DFT results

## cubic AgScZn$_2$ [Fm$\bar{3}$m], neutral scandium vacancy ($\mathrm{V_{Sc}}$), supercell size: 32 atoms
r²SCAN results
DOS near E$_F$ (about ±0.4 eV): 0.416 states/eV per atom

## orthorhombic Co$_3$GeNiSi [Pmn2$_1$]
MACE-MPA-0 (machine-learned potential) results
E$_f$: -0.33 eV/atom

## orthorhombic CdCsKSn [Amm2]
HISS results
calculated maximum gap around the Fermi energy: 0.471 eV
calculated E$_{LUMO}$ − E$_{HOMO}$: 0.471 eV

## tetragonal Cs$_2$SnTe$_4$Zn [I$\bar{4}$2m], lead-on-tin substitution ($\mathrm{Pb_{Sn}}$), 1/4 substitution
HSE06 results
remark: doubtful: it includes the strain energy of another functional's geometry
energy of substitution: 0.65 eV

## Ga2B5P6Sb [R3m], neutral P vacancy (site 6 of 6), 42-atom cell, from the pure elements
PET-OMAD-S (machine-learned potential) results
defect formation enthalpy ΔH$_f$: 1.02 eV

## Pt9Zn2Sn [P4/mmm], Au substituting for Pt (site 1 of 4), 1 in 18
HSE06 results
DOS near E$_F$ (about ±0.4 eV): 0.493 states/eV per atom

## TiPt8 [I4/mmm], Li substituting for Pt (next to 11 Pt and 1 Ti), 4.17% Li
r²SCAN results
DOS near E$_F$ (about ±0.4 eV): 0.706 states/eV per atom

## β-zinc diphosphide [P2$_1$/c], nickel-on-phosphorus substitution ($\mathrm{Ni_{P}}$) (site 3 of 4), 1/16 substitution
LDA results
remark: doubtful: it includes the strain energy of another functional's geometry
energy of substitution: 2.24 eV